Computed values

With PET-MAD-S 1.6 (machine-learned potential), we obtain for the Ga2In3P3As2 (010) surface in Cm (thickness t = 8.3 Å) a surface energy σ of 0.65 J/m².
Calculations on the SnAlY2Si2 (010) surface in C2/m (thickness t = 6.2 Å) with DFT-PBE yield an E_vac − E_F of 3.71 eV.
With DFT (LDA), we obtain for Ga substituting for Al in Sc2AlN3 in P21/m (1 in 4) an a of 4.380 angstrom, a b of 4.354 angstrom, a unit-cell edge length c of 6.757 angstrom, a doped-site bond distance d_avg, averaged over the 6 nearest neighbours of 2.181 angstrom and an atomic volume change ΔΩ/Ω_0 of 0.782 %.
With PET-OMat-S (machine-learned potential), we obtain for the rh-In2O3 (0001) surface (thickness t = 4.9 Å) a surface energy σ of 1.08 J/m².
With DFT-r2SCAN, we obtain for the MoVGe4 (010) surface in P21/m (thickness t = 3.4 Å) an E_vac − E_F of 4.56 eV.
With HSE06@PBE, we obtain for a neutral O vacancy (site 1 of 6) in HfZr3O8 in Pmm2 (24-atom cell) a computed widest gap in the density of states around E_F of 3.536 eV and a computed highest occupied to lowest unoccupied eigenvalue gap of 1.852 eV.
With DFT-PBEsol, we obtain for the Cr3Si (110) surface in Fm-3m (thickness t = 6.0 Å) (remark: doubtful) a magnetization M of 0.45 μB/atom.
With vdW-DF-C09, we obtain for N substituting for O (site 2 of 3) in SrLaAlO4 in I4mm (1 in 20) (remark: doubtful: it includes the strain energy of another functional's geometry) a substitution energy E_sub of 5.33 eV.